{"formula": "Pb₂SnSe₂Te", "sg": "P3m1", "xc": "HISS+SOC", "theoretical maximum gap around the Fermi energy [eV]": 0.409, "theoretical HOMO-LUMO gap [eV]": 0.409}
{"formula": "Hf₃ZrTiSe₁₀", "case": "Se-site Sb (Sb_Se) (site 2 of 10) in a sheet, 1 of 20 replaced", "xc": "GGA-PBEsol", "remark": "doubtful: it relaxed to a cell whose proportions differ from the given one's by over 8%", "work function Φ [eV]": 5.33}
{"formula": "ScAgSe2", "sg": "P-3m1", "xc": "HSE", "theoretical maximum gap around the Fermi energy [eV]": 1.539, "theoretical HOMO-LUMO gap [eV]": 1.539}
{"formula": "Sc₂Te₃ (0001)", "sg": "R3̄c", "case": "9.9 Å thick", "xc": "r²SCAN", "ionization potential [eV]": 5.77}
{"formula": "Ru₂Ir₂Co", "sg": "R3m", "xc": "GGA-PBEsol", "remark": "without LO-TO splitting", "maximum zone-center phonon frequency (no LO-TO splitting) [cm⁻¹]": 266}
{"formula": "CoCu₂Al (112̄0)", "sg": "R3m", "case": "3.9 Å thick", "xc": "HSE", "work function Φ [eV]": 4.42}
{"formula": "NiTi", "sg": "P21/m", "case": "(001) surface, 13.9 Å film", "xc": "DFT-LDA", "density of electronic states g(E) within roughly 0.2 eV on either side of the Fermi level [states/eV per atom]": 0.896}
{"formula": "BiSb3Se4Te2", "sg": "P1", "case": "P substituting for Sb (site 2 of 3), 1 in 9", "xc": "HSE06+D3(BJ)", "theoretical maximum gap around the Fermi energy [eV]": 0.777, "theoretical HOMO-LUMO gap [eV]": 0.777}
{"formula": "Sc2NbZn", "sg": "P4/mmm", "case": "(110) surface, 6.5 Å film", "xc": "N12", "work function Φ [eV]": 3.31}
{"formula": "ordered Sn₀.₂₅Si₀.₇₅", "sg": "P4̄m2", "xc": "r²SCAN", "length of lattice vector a [Å]": 4.032, "unit-cell parameter c [Å]": 5.753}
{"formula": "Ni₂Cu₂In₃", "sg": "Fmm2", "xc": "GGA-PBEsol", "atomic volume [Å3/atom]": 14.8}
{"formula": "YNp₃Sb₄", "sg": "Pm3̄m", "xc": "PET-OMat-S (machine-learned potential)", "shear modulus (VRH average) [GPa]": 26.24, "E_Hill [GPa]": 67.99, "maximum zone-centre vibrational frequency of the computational cell [cm⁻¹]": 155.4, "mixing enthalpy with respect to Fm3̄m NpSb and Fm3̄m YSb [meV per atom]": 6.481, "Poisson's ratio (Hill)": 0.296}
{"formula": "Y2C2Se", "sg": "P-1", "case": "Ta substituting for Y, 1 in 12", "xc": "GGA-PBEsol", "length of lattice vector a [Å]": 3.897, "b-axis lattice constant [Å]": 6.632, "unit-cell parameter c [Å]": 7.079, "⟨d_NN⟩ at the dopant site [Å]": 1.998, "relative change in volume per atom [%]": -2.780}
{"formula": "CoI₂O₆", "sg": "P2₁", "case": "O-site P (P_O) (site 1 of 6), 1 of 24 replaced", "xc": "MS0", "remark": "doubtful: it includes the strain energy of another functional's geometry", "energy of substitution [eV]": 4.60}
{"formula": "BaPdCu₅P₂", "sg": "P4/mmm", "case": "neutral P-on-Pd antisite (P_Pd), 36 atoms per supercell", "xc": "AM05", "density of electronic states g(E) within roughly 0.4 eV on either side of the Fermi level [states/eV per atom]": 0.397}
{"formula": "Cu₃AsTe₄ (010)", "sg": "Pmn2₁", "case": "14.3 Å thick", "xc": "r²SCAN", "mean distance to the closest neighbouring atom [Å]": 2.545, "film thickness measured between the outermost atomic centers [Å]": 12.55, "min. internuclear distance [Å]": 2.469}
{"formula": "W2TiMoTe8", "sg": "P-6m2", "xc": "rVV10", "density of electronic states g(E) within roughly 0.4 eV on either side of the Fermi level [states/eV per atom]": 0.314}
{"formula": "In₈PAs₃Sb₄", "sg": "R3m", "case": "neutral P interstitial (Pᵢ), 48 atoms per supercell", "xc": "MS1", "total spin moment per cell [μ_B]": 1.011, "largest on-site spin moment [μ_B]": 0.300}
{"formula": "ZnHg7Se4Te4", "sg": "P3m1", "xc": "B1WC", "remark": "doubtful: the run may have ended in a false, metastable or unconverged electronic or spin state", "theoretical band gap E_g [eV]": 0.34}
{"formula": "Ca₂H₃Br", "sg": "P3̄m1", "xc": "GW (G0W0@r²SCAN)", "theoretical band gap E_g [eV]": 3.79}
{"formula": "SrMgCu₂Si₂", "sg": "P3̄m1", "case": "neutral Cu-on-Si antisite (Cu_Si), pure-element reservoirs, 24-atom supercell", "xc": "r²SCAN+SOC", "remark": "doubtful: it includes the strain energy of another functional's geometry", "E_f [eV]": 0.68}
{"formula": "Mn₃FeB₄", "sg": "Pm", "xc": "r²SCAN+rVV10", "density of electronic states g(E) within roughly 0.4 eV on either side of the Fermi level [states/eV per atom]": 0.346, "spin polarisation near the Fermi level [%]": -5.81, "largest on-site spin moment [μ_B]": 2.311}
{"formula": "NbPt8", "sg": "I4/mmm", "xc": "SevenNet-l3i5 (machine-learned potential)", "lowest Γ-point phonon frequency excluding acoustic modes (imaginary reported as negative) [cm⁻¹]": 81.72}
{"formula": "ordered Sc₀.₆₂₅Al₀.₃₇₅N", "sg": "P4mm", "case": "neutral N-site vacancy (V_N) (site 5 of 6), pure-element reservoirs, 32-atom supercell", "xc": "HSE", "remark": "doubtful: it includes the strain energy of another functional's geometry", "E_f [eV]": 4.26}